Calculated properties

Calculations on the S-Hf pair (S$_{\mathrm{N}}$–Hf$_{\mathrm{Al}}$) in wurtzite AlN [P6$_3$mc] (charge 0, spin 1, about C3v symmetry, nucleus: Al with 4 N at 1.89 to 1.93 Å, 4.39 Å from the atom with the most spin) with r2SCAN on HSE06 geometries (remark: the isotropic part lacks core polarization) yield a ²⁷Al Fermi contact coupling A$_{iso}$ of -1.47 MHz and a ²⁷Al dipolar hyperfine coupling b (A$_∥$ = a$_{iso}$ + 2b) of -0.08 MHz.
With DD-PBE0 on HSE06 geometries, we obtain for Sc at the Al position (Sc$_{\mathrm{Al}}$) in alpha-Al$_2$O$_3$ (charge -1, spin 1/2, about C1 symmetry, nucleus: Al with 6 O at 1.84 to 2.00 Å, 2.84 Å from the atom with the most spin, mean of 2 alike) (remark: the isotropic part lacks core polarization) a ²⁷Al Fermi contact coupling A$_{iso}$ of 5.83 MHz and a ²⁷Al dipolar hyperfine coupling b (A$_∥$ = a$_{iso}$ + 2b) of 0.61 MHz.